triclinic RbSiSe$_{3}$ (P$\bar{1}$, #2) by DFT-HSE06 -> computed band gap 2.36 eV
PbInClF2 (P21/m) by r²SCAN+rVV10 -> formation energy -1.91 eV/atom